ordered ZrI0.5Br1.5 (space group R3) was studied in r2SCAN+rVV10 (remark: the magnetic order is undecided), where its net magnetic moment μ equals 0.11 μB per atom.